Computed values

Within r2SCAN+rVV10, a Cl atom (bonded to 3 Ir of the surface) of reacted SiMe2Cl2 (split into C2H6ClSi (on Ir) and Cl (on Ir)) on bare Ir(111) (coverage 0.98 per nm²) (remark: other products may be lower) is found to have a shortest bond length Cl-Ir (to the surface) of 2.44 Å, a longest bond length Cl-Ir (to the surface) of 2.52 Å and a height above the adsorbate-free surface's top heavy atom of 1.9 Å.